First-principles data

crystal & space group & case & functional & result \\
\hline
B8 aluminum monophosphide & - & substitutional S impurity at the P site (S$_{P}$), on 1 of 24 sublattice sites & r²SCAN & substitution energy -1.31 eV \\
Ba2Cd2Se3SO16 & P1 & - & MACE-MPA-0 (machine-learned potential) & volume 15.2 Å³/atom \\